clean Ru(0001), reaction Hf(NMe2)4 → C8H23HfN4* + H* (by C-H scission; Hf(NMe2)4 = tetrakis(dimethylamido)hafnium) at a full inhibitor layer of butylphosphonic acid (bound by BuPO3H2 → PC4H10O3* + ½ H2; 5.7 per nm²), 1.57 nm² supercell; optB88-vdW//r2SCAN+rVV10 (remark: not checked against measurements; a surface atom is drawn up, over an unknown barrier; from a constrained structure, not a true saddle; its electronic state is in doubt; the reference layer relaxed to a lower form); transition-state energy (relative to the separated reactants) 7.64 eV; activation barrier (from the adsorbed state) 8.50 eV; shift of the transition-state energy by the inhibitor (inhibited less uninhibited surface, each at its best site) 10.37 eV
amorphous SiO2 film surface with an areal OH density of 4.1/nm², reaction O-H* + Mo(PhEt)2 → O-Mo(PhEt)(PhEt·H)* (Mo(PhEt)2 = bis(ethylbenzene)molybdenum) at a full inhibitor layer of acetic acid (bound by AcOH + OH* → C2H3O2* + H2O; 3.4 per nm²), less one molecule per cell,, 1.45 nm² supercell; optB88-vdW//r2SCAN+rVV10 (remark: not checked against measurements; an unconfirmed saddle; one patch of a glass that a learned potential made; the slab has a lower form); transition-state energy (relative to the separated reactants) 0.90 eV; shift of the transition-state energy by the inhibitor (inhibited less uninhibited surface, each at its best site) 1.40 eV